Computed values

compound, symmetry, method, result
Na6BiF12, "P-1, no. 2", r2SCAN shifted to the HSE06 gap, "long-wavelength limit of the optical refractive index n∞ 1.50; clamped-ion dielectric permittivity ε(∞) 2.24; n(589 nm) 1.57; long-wavelength birefringence 0.225; Δn at 589 nm 0.376; E_onset (direct absorption, α = 1/μm) 2.82 eV"
VNi14Ga, "P4/mmm, no. 123", DFT (r2SCAN), "Drude plasma frequency 3.07 eV; rms band velocity at the Fermi level 1.92 ×10⁵ m/s; electrical resistivity times electron MFP 13.8 ×10⁻¹⁶ Ω m²; ħω_p,min 2.62 eV; largest intraband plasma frequency 3.28 eV; product of bulk resistivity and mean free path (ρ0λ) along the optimal axis 12.9 ×10⁻¹⁶ Ω m²"
Mg2Au9Zn3, C222, DFT (r2SCAN), Au-5d N(EF) per eV per Au atom 0.061; Zn-3d N(EF) per eV per Zn atom 0.006
Mg2Ni5ZnB2, "P4/mbm, no. 127", DFT (r2SCAN), magnitude of the Zn quadrupole coupling constant 1.00 MHz; highest zero-field quadrupole resonance frequency of the Zn nuclei 0.301 MHz; electric field gradient (EFG) Vzz at boron nuclei -0.52 ×10²¹ V/m²; (Vxx − Vyy)/Vzz at the B site 0.52; magnitude of the B quadrupole coupling constant 0.515 MHz; highest zero-field quadrupole resonance frequency of the B nuclei 0.269 MHz